compound & space group & system & method & remark & result \\
\hline
Sc2InAlN4 & P3m1, No. 156 & at 12 GPa & r2SCAN & - & unit cell dimension a 3.580 Å; lattice parameter c 8.792 Å; mass per unit volume 4.896 g cm⁻³; mean distance to the closest neighbouring atom 2.043 Å; shortest In–neighbor distance in the first coordination shell 2.067 Å; distance from indium to the furthest atom in its first coordination sphere 2.393 Å \\
NiSbAs & P2_1/c, No. 14 & - & PBEsol & without LO-TO splitting & top zone-centre optical mode 268 cm-1 \\
Al3BAs4 & R3m, No. 160 & - & LDA+SOC & - & calculated band gap 0.31 eV \\
In2Al2N3P & P3m1, No. 156 & - & SevenNet-l3i5 (machine-learned potential) & - & ΔE_f -0.46 eV atom⁻¹ \\
Fe3Rh4Ge & P4/mmm, No. 123 & at 8 GPa & HSE06 & - & lowest optical phonon frequency at Γ (imaginary shown as negative) 108.2 cm-1 \\
SrCaCdGa & F-43m, No. 216 & - & HSE06 & - & K_0 32 GPa \\
TiFeNiAl & F-43m & +4.5% biaxial strain in the (001) plane, other dimensions held & LDA & - & density of states within about 0.2 eV of the Fermi energy 0.814 states/eV per atom; avg. Fermi velocity v_F 2.716 10⁵ m/s; largest local spin magnetic moment μ_spin 0.001 Bohr magnetons; DOS spin polarization near E_F 19.43 % \\
Sr2Bi2S7 & Imma & - & SevenNet-0 (machine-learned potential) & - & ΔE_f -0.75 eV atom⁻¹ \\
Li2BiSbSe4 & P2/m, No. 10 & - & MACE-MPA-0 (machine-learned potential) & without LO-TO splitting & top zone-centre optical mode 234 cm-1 \\
Mg6La4CdAg & Fmm2, No. 42 & - & r2SCAN & - & lowest optical phonon frequency at Γ (imaginary shown as negative) 31.71 cm-1 \\
Ag5Cu4 & I4/mmm, No. 139 & - & PBEsol & - & density of states within about 0.2 eV of the Fermi energy 0.271 states/eV per atom \\
Mg2Bi2O7 & C2/m & - & SCAN+rVV10 & - & electron effective mass m* 0.23 mₑ \\